DFT results

Nb₂Ni₂GeSi (space group P4mm), molybdenum-for-niobium substitution (next to 4 Ge, 4 Nb, 4 Ni and 1 Si), site fraction 1/8 by BEEF-vdW => substitution energy 0.7 eV
2H-TaSe2 (space group P63/mmc), Sn substituting for Se, 1 in 16 by HSE06+D3(BJ) => substitution energy 1.8 eV
In₄Ga₃AlSb₈ (space group Pm), silicon-for-gallium substitution (site 1 of 3), site fraction 1/6 by PBEsol (remark: doubtful) => substitution energy 1.1 eV
Sc₄Ir₃Ni (space group I4/mmm), ruthenium-for-iridium substitution (site 1 of 2), site fraction 1/12 by r²SCAN => substitution energy 0.9 eV
NbAs2 (space group C2/m), Co substituting for As (8-fold site), 1 in 24 by r²SCAN => substitution energy 3.1 eV
tantalum disilicide (space group P3₁12), ruthenium-for-tantalum substitution, site fraction 1/9 by HSE06 => substitution energy 0.6 eV
Cu3Au-type TiIr₃, arsenic-for-iridium substitution, site fraction 1/24 by vdW-DF2 (remark: doubtful: it includes the strain energy of another functional's geometry) => substitution energy 0.9 eV
iron trigallide (space group P4₂/mnm), lithium-for-iron substitution, site fraction 1/8 by PBEsol (remark: doubtful) => substitution energy 1.6 eV